Compound	System	Functional	Remark	¹⁷O quadrupole coupling constant (C_Q) [MHz]	EFG asymmetry parameter η
low-density amorphous InGaZnO4 (5.53 g/cm³)	O atom (bonded to 2 Ga and 1 Zn at 1.83 to 2.01 Å), sample 1, generated by quenching, no defect introduced	r²SCAN	such values missed their lab check; a learned potential made the glass	5.34	0.64